Task: estimate the PBEsol result for K2N2F(010) (space group C2/m, No. 12) (7.6 Å film).
Answer: average DOS within approximately ±0.2 eV of the Fermi level 0.593 states/eV per atom

Q: What does r2SCAN give for a (111)-oriented film of YbTl3 (about 8 Å thick, with Pt for the outermost Tl) (remark: doubtful)?
A: The average DOS within approximately ±0.2 eV of the Fermi level is 0.417 states/eV per atom.